formula & space group & case & functional & density of states within about 0.4 eV of the Fermi energy [states/eV per atom] \\
\hline
In$_5$La$_4$Se$_{13}$ & No. 55 & at the lattice parameters of La$_4$In$_5$S$_{13}$ & r2SCAN+D4 & 0.149 \\